DFT results

We ran r2SCAN meta-GGA on ZnCd2F2Br4 (P4/mmm, no. 123) and found that its total energy with respect to the I4/mmm-ordered phase is -30.43 meV atom⁻¹.

We ran PET-OMAD-S (machine-learned potential) on Hf2NbN3 (Cmcm, no. 63) and found that its total energy with respect to the I4/mmm-ordered phase is 7.634 meV atom⁻¹.

When RuCu2Al6 (Cmcm) is calculated with DFT (PBE) (remark: doubtful: it includes the strain energy of another functional's geometry), the total energy with respect to the I4/mmm-ordered phase is -3.230 meV atom⁻¹.

We ran GFN1-xTB (tight binding) on Co2NiSi6 (Cmmm, no. 65) and found that its total energy with respect to the I4/mmm-ordered phase is -2.115 meV atom⁻¹.

When FeNi2 (Cmcm, no. 63) is calculated with DFT-LDA (remark: doubtful: it includes the strain energy of another functional's geometry), the total energy with respect to the I4/mmm-ordered phase is -17.23 meV atom⁻¹.

When Pb3S2Te (Cmcm, no. 63) is calculated with RPBE (remark: doubtful: it includes the strain energy of another functional's geometry), the total energy with respect to the I4/mmm-ordered phase is -3.329 meV atom⁻¹.

When PtNi2 (Cmcm, no. 63) is calculated with MEAM (force field), the total energy with respect to the I4/mmm-ordered phase is -70.25 meV atom⁻¹.

When ordered Sc0.75Al0.25N (Cmmm, no. 65) is calculated with DFT (PBE) (remark: doubtful: it includes the strain energy of another functional's geometry), the total energy with respect to the I4/mmm-ordered phase is -18.14 meV atom⁻¹.

We ran SevenNet-l3i5 (machine-learned potential) on Pb4S3Se (Pmmm) and found that its total energy with respect to the I4/mmm-ordered phase is -0.607 meV atom⁻¹.

When HfTa2C3 (Cmmm, no. 65) is calculated with DFT-LDA (remark: doubtful: it includes the strain energy of another functional's geometry), the total energy with respect to the I4/mmm-ordered phase is -4.697 meV atom⁻¹.

We ran DFT (PBE) on SnCd2F6 (Cmcm, no. 63) and found that its total energy with respect to the I4/mmm-ordered phase is -3.021 meV atom⁻¹.

When Zr2NbN3 (Cmcm, no. 63) is calculated with DFT (PBEsol) (remark: doubtful: it includes the strain energy of another functional's geometry), the total energy with respect to the I4/mmm-ordered phase is 2.757 meV atom⁻¹.

We ran MS2 on Hf2Ag (Cmcm, no. 63) (remark: doubtful: it includes the strain energy of another functional's geometry) and found that its total energy with respect to the I4/mmm-ordered phase is 198.3 meV atom⁻¹.